Computed values

formula, space group, functional, density [g/cm³], energy above competing phases [meV/atom], cohesive energy [eV/atom], states at Fermi level [per eV per atom]
orthorhombic Ge₂STe₂, "Cmc2₁, orthorhombic", r²SCAN+rVV10, 5.61, 102, 3.30, 0.38